Simulation summary

PuI3 (P63/m)
functional: HSE06
magnetic moment: 1.2 μB/atom

AuMnS2 (P2/c)
functional: PBEsol
magnetic moment: 0.5 μB/atom

Sc3MoCo4 (P4/mmm)
functional: r2SCAN
magnetic moment: 0.4 μB/atom

La$_2$CrCu$_3$P$_4$ (P$\bar{4}$m2)
functional: r2SCAN
magnetic moment: 0.5 μB/atom

Ni2CoCuIn2 (P3m1)
functional: TM
magnetic moment: 0.2 μB/atom

Co$_5$NiCu$_4$ (P3m1)
functional: HSEsol
magnetic moment: 1.0 μB/atom

MnNiZn$_6$ (I4/mmm)
functional: LDA
magnetic moment: 0.0 μB/atom

NiPd$_2$ (C2/m), at 16 GPa
functional: WC
magnetic moment: 0.4 μB/atom

Mn$_2$Ga$_3$ (P$\bar{3}$m1), -2.4% biaxial strain in the (0001) plane
functional: PBEsol+SOC
magnetic moment: 0.6 μB/atom

CaMg2MnSe4 (Fmmm)
functional: SCAN+rVV10
magnetic moment: 0.0 μB/atom

TaCrIr$_6$ (P4/mmm)
functional: MS2
magnetic moment: 0.2 μB/atom

TiFe$_2$Zn (P4/mmm)
functional: LDA
magnetic moment: 0.6 μB/atom

MgV$_2$TaO$_6$ (R3)
functional: HSE06
magnetic moment: 0.5 μB/atom

GdCoC2 (Cc)
functional: r2SCAN
magnetic moment: 1.8 μB/atom

RuNi$_8$ (I4/mmm)
functional: PBEsol
magnetic moment: 0.6 μB/atom

LiFeHfTiO$_6$ (R3)
functional: r2SCAN
magnetic moment: 0.5 μB/atom

Sr$_2$CoIn$_2$O$_6$ (C2/m)
functional: PBEsol+SOC
magnetic moment: 0.3 μB/atom

cubic CaVO3 (Pm-3m), on the lattice of SrVO3
functional: PBEsol
remark: doubtful
magnetic moment: 0.1 μB/atom

Fe4PtPd3 (P4/mmm)
functional: HISS
magnetic moment: 1.8 μB/atom

AcFeO$_6$Br (P312)
functional: rSCAN
magnetic moment: 0.2 μB/atom

Co$_2$Ni$_9$As (P4/mmm), -0.8% biaxial strain in the (001) plane
functional: r2SCAN
magnetic moment: 0.8 μB/atom

C$_8$H$_5$NiS$_5$ (P2$_1$), at 1.5 GPa
functional: HISS
magnetic moment: 0.1 μB/atom

Ba2PtNiSb2 (P-6m2)
functional: HSE06
magnetic moment: 0.1 μB/atom

FePd$_2$Ni (P2/m), at 4 GPa
functional: LDA
magnetic moment: 1.1 μB/atom

RuIr$_2$Co (Pmmm), spins parallel
functional: PBEsol+SOC
remark: doubtful
magnetic moment: 0.2 μB/atom

V4Mo3Ni (P4/mmm)
functional: PBEsol
magnetic moment: 0.1 μB/atom

Na$_2$CuSbS$_4$ (Pmm2)
functional: BEEF-vdW
magnetic moment: 0.1 μB/atom

IrCo6Pt (P-6m2)
functional: PBEsol+SOC
magnetic moment: 1.3 μB/atom

MoMnIrGe (F$\bar{4}$3m)
functional: PBEsol+SOC
remark: doubtful
magnetic moment: 0.5 μB/atom

Co$_2$Ag$_2$Cu$_3$ (I4mm)
functional: SOGGA
magnetic moment: 0.5 μB/atom

Pt5NiCu4 (P4/mmm)
functional: PBEsol
magnetic moment: 0.2 μB/atom

BaMn$_2$Pb$_2$ (I4/mmm), on the lattice of BaMn2Sn2
functional: r2SCAN
magnetic moment: 0.0 μB/atom